Q: What does r²SCAN ΔSCF on r²SCAN+rVV10 geometries give for a surface W atom (bonded to H and 10 W, and to C and Zr of the adsorbate; level with the adsorbate-free surface's top heavy atom) beside reacted Zr(NMe2)4 (split into C8H23N4Zr (on W) and H (on W)) on bare W(110) (coverage 0.88 per nm²) (remark: its lab check passed, but had no case like this; other products may be lower)?
A: The binding energy E_b of the tungsten 4f7/2 level with respect to the Fermi energy after calibration to one experimental line is 31.16 eV, the W 4f7/2 BE shift from the substrate signal is -0.23 eV, the W 4f7/2 XPS shift due to initial-state effects, measured from the substrate's own peak is -0.13 eV and the final-state contribution to the W 4f7/2 core-level shift relative to the substrate peak is -0.10 eV.